First-principles data

SnZrBa$_2$O$_6$ [Fm$\bar{3}$m] | vdW-DF3-opt1 (remark: doubtful: the cell and its end members may not have kept one structure) | enthalpy of mixing ΔH$_{mix}$ from the Pm$\bar{3}$m end members BaSnO$_3$ and BaZrO$_3$ -29.41 meV/atom